Computed values

| Crystal | Symmetry | System | Functional | Result |
|---|---|---|---|---|
| Hf$_2$PdO | Cmcm, orthorhombic | using the Hf$_2$PdN cell parameters | r²SCAN | mean distance to the closest neighbouring atom 2.374 Å; mean bond length between the O site and its 6 nearest neighbours 2.277 Å |
| Ca$_3$Ta$_2$O$_3$Se$_4$ | P6$_3$, hexagonal | using the Ca$_3$Ta$_2$O$_3$S$_4$ cell parameters | GGA-PBEsol | mean distance to the closest neighbouring atom 2.253 Å; average distance from the Se site to its first coordination shell 2.603 Å |